When Ca4Ni11FeO16 (P-1) is calculated with r2SCAN+U, the cell volume per atom is 10.2 Å^3/atom.
We ran rev-vdW-DF2 on TaTiS$_4$ (Pmc2$_1$) and found that its cell volume per atom is 19.4 Å^3/atom.